Simulation summary

We ran r²SCAN on Pu2C3-type yttrium sesquicarbide (biaxially strained by +2.25% in the (001) plane, cell otherwise fixed) and found that its mean distance to the nearest neighbour is 1.801 Å, its shortest distance from C to its first shell of neighbours is 1.328 Å and its longest distance from C to its first shell of neighbours is 1.337 Å.